First-principles data

## Ti5Ru6Al [Immm], (001)-oriented surface, 19.3-Å-thick slab
HSE06 results
calculated E_gap: 0.0 eV

## Sc5S6 [C2/m]
HSE06 results
calculated E_gap: 0.0 eV

## ordered In0.4Ga0.6P0.8As0.2 [Imm2]
HISS results
calculated E_gap: 2.2 eV

## ScZrRh2 [Fm-3m], (110)-oriented surface, 9.1-Å-thick slab
HSEsol results
calculated E_gap: 0.0 eV

## La5AgZn4 [P4/mmm], (110)-oriented surface, 5.3-Å-thick slab
HSE12s results
calculated E_gap: 0.0 eV

## ScCuGe [P-62m]
HISS results
calculated E_gap: 0.0 eV

## ZnTe [P63mc], (10-10)-oriented surface, 11.1-Å-thick slab
HSE06@PBE results
calculated E_gap: 2.1 eV
experiment: bulk ZnTe (F-43m): band gap 2.28 eV (298 K)

## Sc4Pd2Al [R-3m]
rev-vdW-DF2 results
calculated E_gap: 0.0 eV

## HfZrCS [R3m], (11-20)-oriented surface, 10.1-Å-thick slab
r²SCAN+rVV10 results
calculated E_gap: 0.0 eV

## SrCoAsO6 [P312], (11-20) surface, 4.9 Å film
r2SCAN results
calculated E_gap: 1.2 eV

## Cd6S2Se3Te [P31m], (10-10)-oriented surface, 12.9-Å-thick slab
HSE06 results
calculated E_gap: 2.2 eV

## AuTlS2 [P4/mbm], (100)-oriented surface, 14.8-Å-thick slab
r²SCAN+SOC results
calculated E_gap: 0.3 eV

## ordered W0.8Mo0.2S1.2Te0.8 [Cm], two-dimensional structure, layer count 2
HSE06+D3(BJ) results
calculated E_gap: 1.2 eV

## In2AlPAs2 [P-3m1], (10-10)-oriented surface, 13.4-Å-thick slab
mTASK results
calculated E_gap: 0.0 eV

## LuB12 [Fm-3m], (001)-oriented surface, 11.1-Å-thick slab
rev-vdW-DF2 results
calculated E_gap: 0.0 eV
experiment: bulk LuB12 (Fm-3m): band gap 0 eV (a metal, no gap)

## Ag3Cu [P63/mmc]
PBEsol results
calculated E_gap: 0.0 eV